Computed values

PBEsol predicts that monoclinic AlGaRh2 in P2_1, monoclinic has a mixing enthalpy with respect to P213 RhAl and P213 RhGa of -0.790 meV/atom.